Simulation summary

## CoAg2Cu (No. 187), biaxial ε∥ = -0.5%, (0001) plane
WC results
density of states N(E) averaged over approximately EF ± 0.2 eV: 0.779 states/eV per atom
average band velocity magnitude at EF: 4.209 10⁵ m/s
spin polarisation of the electronic states near the Fermi level: -59.87 %
maximum spin magnetic moment on a single atom: 1.892 μ_B